DFT results

Q: What does PBE0-D3(BJ)//ωB97X-D3(BJ) give for the ligand redistribution HfH3F(g) + SiH4(g) → HfH4(g) + SiH3F(g) (remark: not checked against measurements)?
A: The ΔH of reaction at 298 K is 133.1 kJ mol⁻¹.

Q: What does PBE0-D3(BJ)//ωB97X-D3(BJ) give for the gas-phase protolysis Pt(CH3)2(cod) + CH3CH2OH → Pt(CH3CH2O)(CH3)(cod) + CH4 (cod: 1,5-cyclooctadiene) (remark: the same calculation in ωB97M-V missed its lab check on transition metals' reaction enthalpies)?
A: The ΔH of reaction at 298 K is -27.7 kJ mol⁻¹.

Q: What does ωB97M-V//ωB97X-D3(BJ) give for the ligand redistribution PtHCl(CO)2(g) + SiH4(g) → PtH2(CO)2(g) + SiH3Cl(g) (remark: not checked against measurements)?
A: The ΔH of reaction at 298 K is -45.1 kJ mol⁻¹, the Gibbs free energy change for the reaction at 100 °C and 1 bar is -49.7 kJ mol⁻¹, the Gibbs free energy change for the reaction at 200 °C and 1 bar is -51.3 kJ mol⁻¹, the Gibbs free energy change for the reaction at 300 °C and 1 bar is -52.9 kJ mol⁻¹ and the Gibbs free energy change for the reaction at 400 °C and 1 bar is -54.7 kJ mol⁻¹.

Q: What does PBE0-D3(BJ)//ωB97X-D3(BJ) give for the ligand redistribution InHF2(g) + BH3(g) → InH2F(g) + BH2F(g) (remark: not checked against measurements)?
A: The ΔH of reaction at 298 K is -98.3 kJ mol⁻¹.

Task: estimate the ωB97M-V//ωB97X-D3(BJ) result for the gas-phase addition reaction of WOF4 with Si2H6 giving W(SiH3O)(SiH3)F4 (remark: not checked against measurements).
Answer: ΔH of reaction at 298 K -0.9 kJ mol⁻¹, Gibbs free energy change for the reaction at 100 °C and 1 bar 51.2 kJ mol⁻¹, Gibbs free energy change for the reaction at 200 °C and 1 bar 66.4 kJ mol⁻¹, Gibbs free energy change for the reaction at 300 °C and 1 bar 81.5 kJ mol⁻¹ and Gibbs free energy change for the reaction at 400 °C and 1 bar 96.7 kJ mol⁻¹

Q: What does ωB97M-V//ωB97X-D3(BJ) give for the gas-phase formation of Ti(CH3O)3Br and HBr from Ti(CH3O)2Br2 and CH3OH by protonolysis (remark: this method missed its lab check on transition metals' reaction enthalpies)?
A: The ΔH of reaction at 298 K is 11.9 kJ mol⁻¹, the Gibbs free energy change for the reaction at 100 °C and 1 bar is 20.7 kJ mol⁻¹, the Gibbs free energy change for the reaction at 200 °C and 1 bar is 23.4 kJ mol⁻¹, the Gibbs free energy change for the reaction at 300 °C and 1 bar is 26.0 kJ mol⁻¹ and the Gibbs free energy change for the reaction at 400 °C and 1 bar is 28.5 kJ mol⁻¹.

Task: estimate the ωB97M-V//ωB97X-D3(BJ) result for the gas-phase protolysis SiH3N(CH3)2 + CH3SH → SiH3SCH3 + HN(CH3)2.
Answer: ΔH of reaction at 298 K -2.6 kJ mol⁻¹, Gibbs free energy change for the reaction at 100 °C and 1 bar -3.1 kJ mol⁻¹, Gibbs free energy change for the reaction at 200 °C and 1 bar -3.2 kJ mol⁻¹, Gibbs free energy change for the reaction at 300 °C and 1 bar -3.3 kJ mol⁻¹ and Gibbs free energy change for the reaction at 400 °C and 1 bar -3.3 kJ mol⁻¹

Task: estimate the ωB97M-V//ωB97X-D3(BJ) result for the gas-phase silylation ScCp2Cl + Si2H6 → Sc(SiH3)Cp2 + SiH3Cl (remark: not checked against measurements).
Answer: ΔH of reaction at 298 K 104.8 kJ mol⁻¹, Gibbs free energy change for the reaction at 100 °C and 1 bar 105.1 kJ mol⁻¹, Gibbs free energy change for the reaction at 200 °C and 1 bar 105.9 kJ mol⁻¹, Gibbs free energy change for the reaction at 300 °C and 1 bar 106.7 kJ mol⁻¹ and Gibbs free energy change for the reaction at 400 °C and 1 bar 107.7 kJ mol⁻¹

Q: What does r2SCAN-D4//ωB97X-D3(BJ) give for gas-phase [Cu(iPr-amd)] + NH2 ⟶ [Cu(CH3CH(CH3)NC(CH3)NC(CH3)CH3)] + NH3 (iPr-amd: N,N'-diisopropylacetamidinate) (remark: the same calculation in ωB97M-V missed its lab check on transition metals' reaction enthalpies)?
A: The ΔH of reaction at 298 K is -138.5 kJ mol⁻¹.

Q: What does PW6B95-D3(BJ)//ωB97X-D3(BJ) give for the reaction MoOF4(g) + SiHCl3(g) → MoO(SiCl3)F3(g) + HF(g) (remark: not checked against measurements)?
A: The ΔH of reaction at 298 K is 90.5 kJ mol⁻¹.

Q: What does r2SCAN-D4//ωB97X-D3(BJ) give for the gas-phase ligand exchange WH2(O)Cl2 + SiH4 → WH3(O)Cl + SiH3Cl (remark: not checked against measurements)?
A: The ΔH of reaction at 298 K is 24.4 kJ mol⁻¹.

Q: What does ωB97M-V//ωB97X-D3(BJ) give for the gas-phase reaction HfCpCl3 + HOSiH2OSiH2OH → Hf(OSiH2OSiH2OH)CpCl2 + HCl (second reactant: a molecular model of a pair of neighbouring silanols; surface modeled: silica) (remark: not checked against measurements; the new group bends back onto the metal, which a surface may not allow)?
A: The ΔH of reaction at 298 K is -25.5 kJ mol⁻¹ and the Gibbs free energy change for the reaction at 100 °C and 1 bar is 1.2 kJ mol⁻¹.

Q: What does r2SCAN-D4//ωB97X-D3(BJ) give for the gas-phase protolysis MoOCl4 + CH3SH → MoO(CH3S)Cl3 + HCl (remark: the same calculation in ωB97M-V missed its lab check on transition metals' reaction enthalpies)?
A: The ΔH of reaction at 298 K is -7.1 kJ mol⁻¹.

Q: What does PW6B95-D3(BJ)//ωB97X-D3(BJ) give for the ligand redistribution GaH(C2H5)2(g) + BH3(g) → GaH2(C2H5)(g) + BH2CH2CH3(g) (remark: not checked against measurements)?
A: The ΔH of reaction at 298 K is -31.1 kJ mol⁻¹.

Task: estimate the PW6B95-D3(BJ)//ωB97X-D3(BJ) result for the gas-phase formation of Si(NHNH2)(OCH3)3 and CH3OH from Si(OCH3)4 and N2H4 by protonolysis.
Answer: ΔH of reaction at 298 K 49.7 kJ mol⁻¹

Task: estimate the PW6B95-D3(BJ)//ωB97X-D3(BJ) result for the gas-phase ligand exchange SnCl2 + Si(CH3)3(N(CH3)2) → Sn(N(CH3)2)Cl + SiCl(CH3)3 (remark: not checked against measurements).
Answer: ΔH of reaction at 298 K 16.5 kJ mol⁻¹

Task: estimate the r2SCAN-D4//ωB97X-D3(BJ) result for the gas-phase protolysis Nb(N(CH3)2)5 + N2H4 → Nb(N(CH3)2)4(NH2NH) + HN(CH3)2 (remark: the same calculation in ωB97M-V missed its lab check on transition metals' reaction enthalpies).
Answer: ΔH of reaction at 298 K -22.8 kJ mol⁻¹

Q: What does ωB97M-V//ωB97X-D3(BJ) give for the gas-phase protolysis Ru(CH3)Cp(CO)2 + CH3CH2OH → Ru(CH3CH2O)Cp(CO)2 + CH4 (remark: this method missed its lab check on transition metals' reaction enthalpies)?
A: The ΔH of reaction at 298 K is 4.0 kJ mol⁻¹, the Gibbs free energy change for the reaction at 100 °C and 1 bar is 16.9 kJ mol⁻¹, the Gibbs free energy change for the reaction at 200 °C and 1 bar is 21.2 kJ mol⁻¹, the Gibbs free energy change for the reaction at 300 °C and 1 bar is 25.6 kJ mol⁻¹ and the Gibbs free energy change for the reaction at 400 °C and 1 bar is 30.2 kJ mol⁻¹.

Q: What does r2SCAN-D4//ωB97X-D3(BJ) give for the gas-phase protolysis SiI2(OCH3)2 + HI → SiI3OCH3 + CH3OH?
A: The ΔH of reaction at 298 K is 46.3 kJ mol⁻¹.

Task: estimate the r2SCAN-D4//ωB97X-D3(BJ) result for the gas-phase formation of PtF2(CO)2 and HCl from PtClF(CO)2 and HF by protonolysis (remark: the same calculation in ωB97M-V missed its lab check on transition metals' reaction enthalpies).
Answer: ΔH of reaction at 298 K 52.9 kJ mol⁻¹

Task: estimate the r2SCAN-D4//ωB97X-D3(BJ) result for the gas-phase protolysis IrH3F3 + H2 → IrH4F2 + HF (remark: the same calculation in ωB97M-V missed its lab check on transition metals' reaction enthalpies; a species has a lower, rearranged form; strong spin-orbit coupling is left out; a species is a high-lying quartet, not what would really form).
Answer: ΔH of reaction at 298 K 4.6 kJ mol⁻¹

Q: What does PBE0-D3(BJ)//ωB97X-D3(BJ) give for the gas-phase formation of Ga(CH3S)F2 and HF from GaF3 and CH3SH by protonolysis?
A: The ΔH of reaction at 298 K is -23.9 kJ mol⁻¹.

Q: What does ωB97M-V//ωB97X-D3(BJ) give for the gas-phase abstraction Rh(EtCp)(cod) + H → Rh(cyclo[C(CHCH3)CHCHCHCH])(cod) + H2 (cod: 1,5-cyclooctadiene) (remark: this method missed its lab check on transition metals' reaction enthalpies)?
A: The ΔH of reaction at 298 K is -58.7 kJ mol⁻¹, the Gibbs free energy change for the reaction at 100 °C and 1 bar is -69.4 kJ mol⁻¹, the Gibbs free energy change for the reaction at 200 °C and 1 bar is -72.2 kJ mol⁻¹, the Gibbs free energy change for the reaction at 300 °C and 1 bar is -75.2 kJ mol⁻¹ and the Gibbs free energy change for the reaction at 400 °C and 1 bar is -78.2 kJ mol⁻¹.

Q: What does PBE0-D3(BJ)//ωB97X-D3(BJ) give for the gas-phase formation of Ti(NH2)3Br and HBr from Ti(NH2)2Br2 and NH3 by protonolysis (remark: the same calculation in ωB97M-V missed its lab check on transition metals' reaction enthalpies)?
A: The ΔH of reaction at 298 K is 81.1 kJ mol⁻¹.